Simulation summary

| Compound | System | Method | Remark | Mean energy of the lowest minority-spin Mo d level in the conduction band (above the valence band edge) [eV] | Bottom of the lowest minority-spin Mo d level in the conduction band (above the valence band edge) [eV] | Top of the lowest minority-spin Mo d level in the conduction band (above the valence band edge) [eV] | Filling of the lowest minority-spin Mo d level in the conduction band [%] | Share on Mo of the lowest minority-spin Mo d level in the conduction band [%] |
|---|---|---|---|---|---|---|---|---|
| molybdenum-doped P6₃mc ZnO with 1.39% substitution on the zinc sublattice (5.9×10²⁰ dopant atoms/cm³) | ordered neutral dopants, r2SCAN lattice parameters of the pristine host, site symmetry 3m, spin-orbit coupling neglected | TASK on r2SCAN geometries | not checked against measurements | 3.78 | 3.75 | 3.85 | 0.0 | 73 |
| rutile GeO2 (P42/mnm) doped with Mo on 4.17% of the Ge sites (1.5×10²¹ cm⁻³) | periodically doped with neutral impurities, r2SCAN cell parameters from before doping, excluding SOC | TASK on r2SCAN geometries | not checked against measurements | 4.30 | 4.18 | 4.42 | 0.0 | 81 |